{"compound": "Fe3Si", "space_group": "Fm-3m", "system": "Zr substituting for Fe (next to 4 Fe and 4 Si), 1 in 24", "method": "HSE06", "density of states within about 0.4 eV of the Fermi level [states/eV per atom]": 0.321, "spin polarisation near the Fermi level [%]": -19.78, "net spin moment of the cell [μB]": 58.15, "largest spin moment on one atom [μB]": 3.190}
{"compound": "Pt3ZrTeSe7", "space_group": "P3m1", "system": "neutral Zr interstitial, 36-atom cell", "method": "HSE06+D3(BJ)", "density of states within about 0.4 eV of the Fermi level [states/eV per atom]": 0.300}
{"compound": "2H-BaNiO3", "space_group": "P63/mmc", "system": "W substituting for Ni, 1 in 6", "method": "r²SCAN+rVV10", "substitution energy [eV]": -4.7}
{"compound": "intermetallic Nb5Pd4Au(110) slab", "space_group": "#123", "system": "t_film = 3.9 Å", "method": "LDA", "density of states within about 0.2 eV of the Fermi level [states/eV per atom]": 1.215}
{"compound": "lead ruthenium zirconium oxide PbRu2ZrO6", "space_group": "#146", "system": "substitutional Ga on the Pb site, substitution level 1/4", "method": "r2SCAN", "density of states within about 0.4 eV of the Fermi level [states/eV per atom]": 0.377, "spin polarisation near the Fermi level [%]": -68.51, "net spin moment of the cell [μB]": 7, "largest spin moment on one atom [μB]": 0.869}
{"compound": "MgCdS2", "space_group": "Pna21", "system": "(100) surface, 10.6 Å film", "method": "PET-OMat-S (machine-learned potential)", "surface energy [J/m2]": 0.4}
{"compound": "intermetallic Mg5In6Al", "space_group": "#71", "method": "r2SCAN", "density of states within about 0.4 eV of the Fermi level [states/eV per atom]": 0.379}
{"compound": "intermetallic Nb5Al3", "system": "thin (101)-oriented layer, ~11 Å thick, outermost Nb replaced by Hf", "method": "PBEsol", "work function [eV]": 4.0}
{"compound": "Sc3AgIn2", "space_group": "P4/mmm", "method": "PET-MAD-S 1.6 (machine-learned potential)", "formation energy [eV/atom]": -0.4}
{"compound": "cadmium zinc telluride Cd5ZnTe6", "space_group": "#146", "system": "substitutional As on the Te site (site 4 of 4), substitution level 1/12", "method": "PBEsol", "calculated widest gap near the Fermi level [eV]": 0.617, "calculated gap between filled and empty levels [eV]": 0.000}
{"compound": "intermetallic CaLaRu2Sn2", "space_group": "#99", "method": "OFR2", "density of states within about 0.4 eV of the Fermi level [states/eV per atom]": 0.569}
{"compound": "Zr2PtPdCu2In2", "space_group": "#115", "system": "neutral Zr antisite on the Pt site, simulation box of 32 atoms", "method": "r2SCAN", "mean outward shift of the defect site's first shell of neighbours [Å]": 0.101, "largest shift of a host atom [Å]": 0.154}
{"compound": "intermetallic CaAuBi2(101) slab", "space_group": "#129", "system": "t_film = 12.6 Å", "method": "r²SCAN+SOC", "density of states within about 0.2 eV of the Fermi level [states/eV per atom]": 0.378}
{"compound": "intermetallic MgZrAuAg", "space_group": "#216", "method": "rSCAN", "density of states within about 0.4 eV of the Fermi level [states/eV per atom]": 0.460}
{"compound": "HfSnS3Se(110) slab", "space_group": "#44", "system": "t_film = 15.6 Å", "method": "HSE12s", "electron affinity [eV]": 5.3}
{"compound": "ordered SrAg2In1.5Al0.5", "space_group": "#115", "method": "PBEsol", "density of states within about 0.4 eV of the Fermi level [states/eV per atom]": 0.496}
{"compound": "gallium telluride Ga2Te5", "space_group": "#87", "system": "(101) face, t_film = 10.3 Å", "method": "N12-SX", "electron affinity [eV]": 3.9}
{"compound": "Li2CuO2", "space_group": "C2/m", "system": "N substituting for O, 1 in 12", "method": "optPBE-vdW", "remark": "doubtful: it includes the strain energy of another functional's geometry", "substitution energy [eV]": 4.0}
{"compound": "bismuth nickel fluoride BiNiF6", "space_group": "#148", "system": "substitutional Ge on the Bi site, substitution level 1/4", "method": "HSE12s", "remark": "doubtful: it relaxed to a cell whose proportions differ from the given one's by over 8%", "density of states within about 0.4 eV of the Fermi level [states/eV per atom]": 0.017, "net spin moment of the cell [μB]": 5, "largest spin moment on one atom [μB]": 1.802}
{"compound": "Au3Ag2In", "space_group": "Pmmn", "system": "(100) surface, 4.8 Å film", "method": "PBEsol", "calculated band gap [eV]": 0.0}
{"compound": "intermetallic Mg2La8In(001) slab", "space_group": "#12", "system": "t_film = 15.2 Å", "method": "rMS-RPBEl", "density of states within about 0.2 eV of the Fermi level [states/eV per atom]": 1.165}
{"compound": "intermetallic ZrMn6AlSn5", "space_group": "#187", "system": "substitutional Sb on the Sn site (site 2 of 4), Sb doping level: 6.67%", "method": "PBEsol", "lattice constant a [Å]": 5.265, "lattice constant c [Å]": 8.732, "mean distance from the doped site to its 6 nearest neighbours [Å]": 2.613, "change in volume per atom [%]": -0.033}
{"compound": "ordered Ga0.625Al0.375As0.5Sb0.5", "space_group": "#8", "system": "neutral As antisite on the Sb site (site 3 of 4), pure-element reservoirs, 32-atom supercell", "method": "LDA", "remark": "doubtful: it includes the strain energy of another functional's geometry", "formation energy [eV]": -0.4}
{"compound": "Mg4ZnSTe3Se", "space_group": "P1", "method": "PBEsol", "volume [Å³/atom]": 28}
{"compound": "HfS", "space_group": "I41md", "system": "(110) surface, 17.9 Å film", "method": "r2SCAN", "electron affinity [eV]": 2.8}
{"compound": "intermetallic BaRh2In(10-10) slab", "space_group": "#166", "system": "t_film = 5.3 Å", "method": "r2SCAN", "surface energy [J/m2]": 0.8}
{"compound": "Sr4SeSI4", "space_group": "#12", "method": "PET-OMAD-S+D3(BJ) (machine-learned potential)", "shear modulus (Hill average) [GPa]": 12.54, "Young's modulus (Hill average) [GPa]": 32.14, "highest zone-centre vibration of the computed cell [cm⁻¹]": 205.6, "energy of mixing from Sr2SI2 and Sr2SeI2 in the P-3m1 structure [meV/atom]": 1.859, "Poisson's ratio (Hill average)": 0.281}
{"compound": "intermetallic Ca2PtAu", "space_group": "#123", "system": "substitutional In on the Au site, substitution level 1/8", "method": "optB88-vdW", "remark": "doubtful: it includes the strain energy of another functional's geometry", "substitution energy [eV]": 1.0}
{"compound": "intermetallic AuAgCuIn(11-20) slab", "space_group": "#156", "system": "t_film = 8.9 Å", "method": "r2SCAN", "remark": "doubtful", "density of states within about 0.2 eV of the Fermi level [states/eV per atom]": 0.360}
{"compound": "intermetallic MgLa5Sc2", "space_group": "#107", "system": "neutral Sc antisite on the Mg site, simulation box of 32 atoms", "method": "LDA", "density of states within about 0.4 eV of the Fermi level [states/eV per atom]": 1.350}
{"compound": "intermetallic Ru2RhAl3(10-10) slab", "space_group": "#164", "system": "t_film = 10.9 Å", "method": "PBEsol", "work function [eV]": 4.5}
{"compound": "intermetallic Sc4Ir2Rh(10-11) slab", "space_group": "#166", "system": "t_film = 7.6 Å", "method": "HSE06", "calculated band gap [eV]": 0.0}